Calculations on the W/o-Hf0.5Zr0.5O2/W stack in short circuit ((001)-oriented Pca2_1 film, (110)-oriented metal) (8 cation planes thick, ordered alloy, bcc W strained to fit the film, abrupt single-domain model, polarization counted from cubic fluorite, with W in place of all the outermost cations and 1 O added for each outermost cation at its top interface) with spin-polarized r²SCAN+rVV10 on geometries relaxed without spin (remark: not checked against measurements) yield an energy of the up-polarized state relative to the down-polarized state of -0.38 J m-2. With LDA, we obtain for polar orthorhombic (Pca21) HfO2 with Al on 3.12% of the cation sites and Ta on 3.12% of the cation sites (stress-free, one quasi-random Hf30AlTaO64 cell, single domain, axis 1 the long one and 3 along the polarization as counted from fluorite) (remark: not checked against measurements) a piezoelectric strain constant d33 of -2.5 pm/V, a piezoelectric strain constant d31 of -2.3 pm/V, a piezoelectric strain constant d32 of -1.8 pm/V, a piezoelectric strain constant d15 of -2.4 pm/V, a piezoelectric strain constant d24 of 7.7 pm/V and a d33,f piezo coefficient of a clamped thin film (c-axis direction) of -3.81 pm/V.